[r2SCAN+rVV10] Si(001)-(2×1) with all other surface sites capped by H, reaction Ge2H6(g) → Ge2H5* + H* (dissociative adsorption) at neighbouring atoms of two dimers in one row (bare Si and bare Si), cell cross-section 2.36 nm² parallel to the surface (remark: this method missed its lab check on barriers; the saddle may be that of another motion): activation barrier relative to the adsorbed state = 0.07 eV, transition-state energy relative to the separated reactants = -0.35 eV, reverse reaction barrier = 2.38 eV, energetic span δE, max(Ej − Ei) with state j after state i = 0.07 eV
[r2SCAN+rVV10] hydroxylated α-cristobalite SiO2(101) with 4.9 single silanols per nm², reaction Hf-O-H* + ZnEt2 → Hf-O-ZnEt* + C2H6 (next cycle's ligand exchange; following O-H* + HfCl4 → O-HfCl3* + HCl and then O-HfCl3* + H2O → O-HfCl2(OH)* + HCl and then O-HfCl2(OH)* + H2O → O-HfCl(OH)2* + HCl and then O-HfCl(OH)2* + H2O → O-Hf(OH)3* + HCl; the grafted Hf is bonded to one O and one OH of the surface), cell cross-section 1.63 nm² parallel to the surface (remark: this method missed its lab check on barriers): activation barrier relative to the adsorbed state = 0.78 eV, transition-state energy relative to the separated reactants = -0.01 eV, energy barrier of the reverse surface reaction, from adsorbed products = 1.63 eV, overall kinetic barrier for reaction and desorption (largest cumulative climb between any state and a later one) = 0.78 eV
[r2SCAN+rVV10] amorphous Si3N4 surface bearing 4.3 fluorine atoms and 4.3 NH groups per square nanometer, etch step (*N)2SiF2 + COF2(g) → (*N)SiF3 + *N(COF) (COF2 breaking the Si-N back bond; once the site has reacted with 1 HF), central Si with r(Si–F) = 1.58, 1.58 Å and r(Si–N) = 1.72, 1.74 Å before reaction, scissile bond 1.72 Å, A_cell = 1.16 nm² (remark: this method missed its lab check on barriers; its edge-sharing tetrahedra may be unusually reactive; one patch of a glass that a learned potential made; one site of one small amorphous model; the surface is metastable, as it has a lower form): activation barrier relative to the adsorbed reactants = 0.90 eV, transition-state energy relative to the separated reactants = 0.43 eV, activation energy of the reverse reaction = 1.74 eV, overall barrier height (largest energy of any state relative to any preceding state) = 0.90 eV